DFT results

## KLi in Pm-3m
WC results
remark: doubtful: it includes the strain energy of another functional's geometry
enthalpy of mixing ΔH_mix with respect to pure Im-3m potassium and Im-3m lithium: 161.4 meV/atom